Calculated properties

formula & symmetry & system & functional & calculated band gap [eV] \\
\hline
ordered Sn$_{0.3}$Si$_{0.7}$ & R3m, rhombohedral & (0001) in-plane biaxial strain of +1.5%, no out-of-plane cell relaxation & TPSS & 0.00 \\